{"compound": "IrO6Sc2", "space_group": "P321", "method": "DFT-r2SCAN", "ρ [g/cm3]": 5.97, "signed distance to the hull of all other phases (positive above) [meV atom⁻¹]": 25, "E_coh [eV/atom]": 6.02}
{"compound": "AgF48Ru8Sr7", "space_group": "P-1", "method": "DFT-r2SCAN", "remark": "the magnetic order is undecided", "magnetization M [μ_B/atom]": 0.3}
{"compound": "Cu5GeO4", "space_group": "P21/c", "method": "DFT-HSE06", "calculated electronic band gap [eV]": 1.6}
{"compound": "B3NbNi", "space_group": "Cmcm", "method": "DFT-PBEsol", "magnetization M [μ_B/atom]": 0.0}
{"compound": "Ba17Cr12HgS36 (2-10)", "space_group": "P1", "method": "DFT-r2SCAN", "surface formation energy [J m⁻²]": 0.6}
{"compound": "AsO3Pr", "space_group": "P2_1/c", "method": "r2SCAN+rVV10", "shear modulus G [GPa]": 46, "E [GPa]": 118}
{"compound": "CdO3Zn2", "space_group": "Cc", "method": "DFT-r2SCAN", "dominant facet family's share of the equilibrium crystal shape (ECS) area [%]": 34, "sphericity of the Wulff shape": 0.90}
{"compound": "Cu2BeSnSe4", "space_group": "I-4", "system": "neutral Se vacancy", "method": "DFT-r2SCAN", "change in total supercell magnetisation on introducing a vacancy [μ_B]": 0.00}
{"compound": "Ba2Cu2S3", "space_group": "C2/m", "method": "r2SCAN+rVV10", "bulk modulus [GPa]": 50}
{"compound": "CSiTi2", "space_group": "P6_3/mmc", "method": "DFT-r2SCAN", "E_form [eV/atom]": -0.9}
{"compound": "Fe7(BP4O16)(PO4)4", "space_group": "P1", "system": "(001) surface", "method": "r2SCAN+U", "surface formation energy [J m⁻²]": 0.6}
{"compound": "ScNi", "space_group": "Pm-3m", "system": "(110) surface, no spin", "method": "DFT-PBEsol", "electron work function [eV]": 3.6}